First-principles data

## monoclinic ordered Sn0.1Si0.3Ge0.6 (Cm)
PET-OMAD-S (machine-learned potential) results
G_H: 39.10 GPa
Hill Young's modulus E_H: 98.17 GPa
maximum zone-centre vibrational frequency of the computational cell: 386.4 cm-1
mixing energy relative to SnGe9 and SnSi9 in the Imm2 structure: 12.66 meV/atom
Hill-averaged Poisson ratio: 0.255
H_V (empirical estimate): 5.905 GPa

## hexagonal Mo2VC (P63/mmc)
hybrid DFT (HSE06) results
calculated band gap: 0.00 eV

## Cd2MgZn3Te6 (P1)
DFT (LDA) results
calculated band gap: 1.05 eV

## monoclinic ordered SrSnAs0.5P0.5 (Pm)
hybrid DFT (HSE06) results
volume per atom: 28.4 Å3/atom

## orthorhombic Li2PdF3Br (Amm2)
DFT (PBEsol) results
mass density: 4.361 g/cm^3
mean nearest-neighbour distance: 2.018 angstrom
unit-cell parameter a: 2.842 angstrom
b-axis length: 8.873 angstrom
cell length c: 7.766 angstrom
⟨d_NN⟩ (Li site, 6-fold coordination): 2.287 angstrom

## Sr4SnTe5 (I4/mmm), +1.5% uniaxial strain along [001]
evGW0@PBEsol results
calculated lowest direct band-gap energy E_dir: 1.268 eV

## B3 beryllium telluride, +1% biaxial strain parallel to (111)
hybrid DFT (HSE06) results
calculated band gap: 2.68 eV
measured: unstrained BeTe (F-43m): band gap = 2.8 eV

## rhombohedral CuGeBiTe (R3m)
SevenNet-0 (machine-learned potential) results
ΔE_f: 0.04 eV/atom

## monoclinic SrZnPtO4 (P2/m)
MACE-MPA-0 (machine-learned potential) results
bulk modulus B: 101 GPa

## monoclinic ordered LaSn0.5Ge0.5 (Pm)
DFT (PBEsol) results
near-Fermi-level density of states (DOS, window half-width ≈ 0.4 eV): 0.792 states/eV per atom
maximum zone-centre vibrational frequency of the computational cell: 163.5 cm-1
mixing energy relative to LaSn and LaGe in the Cmcm structure: 22.32 meV/atom

## CaCuSi3 (I4mm)
rev-vdW-DF2 results
volume per atom: 17.0 Å3/atom

## cubic TiMoNiAl (F-43m)
DFT (r2SCAN) results
remark: doubtful
ρ(300 K): 64.2 μΩ·cm

## Li2CdSnTe3Se (Cm)
DFT (PBEsol) results
hole effective mass (harmonic mean over directions): 0.327 m₀
G_H: 10.53 GPa
Hill Young's modulus E_H: 28.18 GPa
maximum zone-centre vibrational frequency of the computational cell: 365.7 cm-1
mixing energy relative to Li2CdSnTe4 and Li2CdSnSe4 in the I-42m structure: 2.544 meV/atom
Hill-averaged Poisson ratio: 0.338

## MgMn2Au3 (P4/mmm)
DFT (PBEsol) results
remark: not the ground state
ΔE_f: -0.14 eV/atom

## stannite-type Cu2CdSnTe4, uniaxial [001] strain of +1.6%
MACE-MPA-0 (machine-learned potential) results
minimum optical phonon frequency ω_min at the Γ point (imaginary modes negative): 44.76 cm-1

## HfTiNb8 (Cmmm)
DFT (r2SCAN) results
near-Fermi-level density of states (DOS, window half-width ≈ 0.2 eV): 1.496 states/eV per atom